We ran r²SCAN on an O atom (bonded to 1 In and 3 Zn at 2.05 to 2.09 Å) in amorphous InGaZnO4 of low density (5.24 g/cm³) (defect-free, quenched sample 4) (remark: such values missed their lab check; a learned potential made the glass; the sign means little, as η is near 1) and found that its C_Q(¹⁷O) is 2.86 MHz and its quadrupolar asymmetry parameter ηQ is 0.99.